Computed values

[r2SCAN meta-GGA] KPO₃ [No. 14]: density = 2.61 g/cm³, cohesive energy = 5.00 eV/atom; vs observed: KPO3 (phase not stated): density 2.392 g/cm³